crystal & symmetry & system & functional & result \\
\hline
HfNiSn (hafnium nickel stannide) & F-43m & fixed HfPdSn cell & LDA & average distance from each atom to its closest neighbor 2.701 Å; avg. NN distance at the Ni site (8 neighbors) 2.701 Å \\
Mo1 W1 & Cmmm & sheared by +3% between the [100] and [001] axes & GGA-PBEsol & average distance from each atom to its closest neighbor 2.679 Å; shortest W–neighbor distance in the first coordination shell 2.679 Å; longest center-to-vertex distance in the W coordination polyhedron 2.756 Å \\
Mo2 S5 Se3 W2 & Cm & sheared by +6.75% between the [001] and [010] axes & PBE+D3(BJ) & average distance from each atom to its closest neighbor 2.414 Å; shortest Mo–neighbor distance in the first coordination shell 2.381 Å; longest center-to-vertex distance in the Mo coordination polyhedron 2.531 Å \\
GeTe (germanium(II) telluride) & - & sheet, isotropic in-plane strain of +3% & GGA-PBEsol & average distance from each atom to its closest neighbor 2.694 Å; vertical distance between the top and bottom atoms 2.948 Å; shortest Ge–neighbor distance in the first coordination shell 2.694 Å; longest center-to-vertex distance in the Ge coordination polyhedron 3.281 Å \\
CaSn3O4 & - & sheet & GGA-PBEsol & average distance from each atom to its closest neighbor 2.167 Å; vertical distance between the top and bottom atoms 2.209 Å; length of lattice vector a 4.217 Å; b-axis length 7.089 Å; avg. NN distance at the Ca site (4 neighbors) 2.216 Å \\
As6 Ga1 In5 & Cm & +3.6% (001) biaxial strain, out-of-plane dimension fixed & r²SCAN & average distance from each atom to its closest neighbor 2.628 Å; shortest In–neighbor distance in the first coordination shell 2.654 Å; longest center-to-vertex distance in the In coordination polyhedron 2.738 Å \\
Ag1 Cl6 K4 Na1 & Cmmm & sheared by +3.38% between the [010] and [001] axes & GGA-PBE & average distance from each atom to its closest neighbor 2.901 Å; shortest Ag–neighbor distance in the first coordination shell 2.723 Å; longest center-to-vertex distance in the Ag coordination polyhedron 2.723 Å \\
Ge3 N8 Si2 Sn1 & Pm & uniaxial strain ∥ [100]: -1.5%, transverse dimensions constant & GGA-PBEsol & average distance from each atom to its closest neighbor 1.794 Å; shortest Si–neighbor distance in the first coordination shell 1.703 Å; longest center-to-vertex distance in the Si coordination polyhedron 1.802 Å \\
Cl1 O4 Rb1 & F-43m & +2.4% (001) biaxial strain, out-of-plane dimension fixed & GGA-PBE & average distance from each atom to its closest neighbor 1.775 Å; shortest Cl–neighbor distance in the first coordination shell 1.472 Å; longest center-to-vertex distance in the Cl coordination polyhedron 1.472 Å \\
hexagonal perovskite rubidium nickel trichloride & - & -2.25% (0001) biaxial strain, out-of-plane dimension fixed & GGA-PBE & average distance from each atom to its closest neighbor 2.621 Å; shortest Ni–neighbor distance in the first coordination shell 2.407 Å; longest center-to-vertex distance in the Ni coordination polyhedron 2.407 Å \\
MnFeCo6 & Fm-3m & on the lattice of MnFePd6 & GGA-PBE & average distance from each atom to its closest neighbor 2.762 Å; avg. NN distance at the Co site (12 neighbors) 2.762 Å \\
Hf1 P1 Te2 Ti1 & - & sheet & GGA-PBE & average distance from each atom to its closest neighbor 2.660 Å; vertical distance between the top and bottom atoms 6.537 Å; length of lattice vector a 3.731 Å; b-axis length 6.475 Å; avg. NN distance at the Hf site (6 neighbors) 2.723 Å \\